Simulation summary

DFT (PBEsol) predicts that TiNb2Ta2N5 (space group P3m1) has a formation energy of -1.39 eV/atom. r2SCAN meta-GGA gives Ti2InC MAX phase (-0.75% uniaxial deformation along [0001]) a lattice constant a of 3.135 Å, a lattice constant c of 14.03 Å, a density of 6.188 g/cm³, a mean distance to the nearest neighbour of 2.343 Å, a shortest distance from Ti to its first shell of neighbours of 2.121 Å and a longest distance from Ti to its first shell of neighbours of 2.121 Å. When unstrained Ti2InC (MAX phase, P63/mmc) is measured, a = 3.13, c = 14.06 Å. When unstrained Ti2InC (P63/mmc) is measured, the density is 6.2 g/cm³ (theoretical density from lattice parameters). HSE06 hybrid DFT predicts that CdMg3O4 (space group R-3m) has a computed smallest direct gap of 4.030 eV. DFT-LDA predicts that WMoPt4 (space group P4/mmm) (+1.6% uniaxial deformation along [001]) has a volume of 14.8 Å³/atom. r2SCAN meta-GGA gives SrSn2Sb2 (space group R-3m) (in the unit cell of SrAl2Sb2) a mean distance to the nearest neighbour of 2.895 Å and a mean distance from the Sn site to its 4 nearest neighbours of 2.852 Å. r2SCAN meta-GGA gives hexagonal zinc telluride (space group P6_3mc) (+0.75% uniaxial deformation along [11-20]) an energy relative to the unstrained cell of 0.314 meV/atom and a uniaxial stress, positive in tension of 0.505 GPa. DFT (PBEsol) predicts that Ba2ZnGa (space group P4/mmm) has a formation energy of -0.23 eV/atom. r²SCAN+SOC gives Pt2CuZn (space group Pmmm) a volume of 13.8 Å³/atom. HSE06 hybrid DFT predicts that Hf2InGa (space group P4/mmm) has an elastic constant C33 of 183.7 GPa, an elastic constant C44 of 79.80 GPa, a Poisson's ratio (Hill average) of 0.263, a longitudinal speed of sound in a polycrystal of 4.123 km/s, a transverse speed of sound in a polycrystal of 2.337 km/s and an elastic Debye temperature of 285.6 K. OFR2 predicts that InAl4PAs4 (space group R3m) (+0.75% uniaxial deformation along [0001]) has a computed smallest direct gap of 1.269 eV. DFT (PBEsol) gives ScY4N5 (space group I4/m) (in the unit cell of ScIn4N5) (remark: without LO-TO splitting) a highest zone-center phonon of 577 cm-1. DFT-LDA gives Ca2Cu (space group I4/mmm) a mean Fermi velocity of 4.289 10⁵ m/s. DFT-LDA predicts that LaY3 (space group Pm-3m) has a density of states within about 0.4 eV of the Fermi level of 1.446 states/eV per atom and an energy of mixing from La and Y in the Fm-3m structure of 18.02 meV/atom. DFT (PBEsol) gives Rb2KIrBr6 (space group Fm-3m) an electron effective mass of 0.56 m_e. DFT (PBEsol) gives TaIrPtZn (space group I-4m2) a bulk modulus of 264 GPa. r²SCAN+D3(BJ) gives ZrSn2S5Se (space group P3m1) (+1.6% biaxial strain in the (0001) plane) an energy relative to the unstrained cell of 5.754 meV/atom and a mean in-plane stress, positive in tension of 2.396 GPa.